Simulation summary

SnRh₂LaSb in P4/nmm, no. 129
functional: DFT-r2SCAN
C66: 31.7 GPa

La3MgAg4 in P4/mmm
functional: DFT-r2SCAN
C44: 10.6 GPa

Sn₄Cu₄Er₃ in C2/m, no. 12
functional: DFT-r2SCAN
C46: -0.3 GPa

ScLa₂Ge₂ in P4/mbm, no. 127
functional: DFT-r2SCAN
C66: 34.5 GPa

CoP₂O₇ in P2₁, no. 4
functional: r²SCAN+U
C44: 83.8 GPa
C55: 44.3 GPa
C66: 68.5 GPa
C15: -18.8 GPa
C25: -28.3 GPa
C35: -13.8 GPa

AlZn₂Ca₈ in Immm, no. 71
functional: DFT-r2SCAN
C44: 9.8 GPa

Zr4AuC2Sb in P-6m2
functional: DFT-r2SCAN
C44: 41.9 GPa

Bi₂CuPtBa in P2₁/m, no. 11
functional: r²SCAN+rVV10
C66: 20.1 GPa
C15: 0.9 GPa

Co₃TeO₈ in C2/m, no. 12
functional: r²SCAN+U+rVV10
C11: 406 GPa
C12: 81.8 GPa
C13: 19.7 GPa
C22: 390 GPa
C23: 21.1 GPa
C33: 50.5 GPa

Ga₂IrNi₃Mn₂ in P4̄m2, no. 115
functional: DFT-r2SCAN
C66: 16.1 GPa

Al₂Mo₂V₅ in P1̄, no. 2
functional: DFT-r2SCAN
C24: -3.5 GPa
C25: 2.0 GPa
C34: 7.3 GPa
C35: -10.5 GPa

Nb6InSb in Pm-3
functional: DFT-r2SCAN
C12: 104 GPa

Ga₄Cu₃NiLa₂ in P4̄m2, no. 115
functional: DFT-r2SCAN
C12: 47.1 GPa
C44: 12.4 GPa

LaNiCuSn2 in P4/nmm
functional: DFT-r2SCAN
C44: 23.5 GPa

RuCuAgO₄ in Imma, no. 74
functional: DFT-r2SCAN
C55: 13.2 GPa

CoHf₂Ge₂ in C2/m, no. 12
functional: DFT-r2SCAN
C46: 4.1 GPa

RhCoFeV in I4̄m2, no. 119
functional: DFT-r2SCAN
C33: 239 GPa

Ir₆SrSiAs₃ in P6̄m2, no. 187
functional: DFT-r2SCAN
C44: 20.7 GPa

TiVMn2 in Fm-3m
functional: DFT-r2SCAN
C12: -6.5 GPa

Cr₃PdS₆ in R3̄, no. 148
functional: DFT-r2SCAN
remark: elastically unstable
C44: -2.8 GPa
C14: 3.4 GPa

CuAg₂TeSe₄ in I4̄, no. 82
functional: r²SCAN+rVV10
C16: 3.1 GPa

TiZrMgSc in P4mm, no. 99
functional: DFT-r2SCAN
C12: 8.3 GPa

VHoO₃ in P2₁/c, no. 14
functional: r²SCAN+U
C46: 2.4 GPa

GaLaN in Cmcm, no. 63
functional: DFT-r2SCAN
C66: 14.8 GPa

Mn₂BiCaO₆ in Pmn2₁, no. 31
functional: r²SCAN+U
C44: 41.6 GPa

RuSr₃O₆ in P2₁/c, no. 14
functional: DFT-r2SCAN
C66: 53.6 GPa
C35: -17.2 GPa

SrNiN in P42/mmc
functional: DFT-r2SCAN
C11: 239 GPa
C12: 37.6 GPa
C13: 55.4 GPa
C33: 153 GPa
C44: 39.1 GPa
C66: 28.8 GPa

BiNb6S8 in P-3
functional: DFT-r2SCAN
C14: 8.9 GPa

ZnMn3O10 in P1
functional: r²SCAN+U+rVV10
C13: 5.0 GPa

TiW in P4/nmm
functional: DFT-r2SCAN
C44: 51.6 GPa

Ti₇As₂S₂ in Imm2, no. 44
functional: DFT-r2SCAN
C44: 61.2 GPa

GaMn₃Ti₄ in P4/mmm, no. 123
functional: DFT-r2SCAN
C44: 71.8 GPa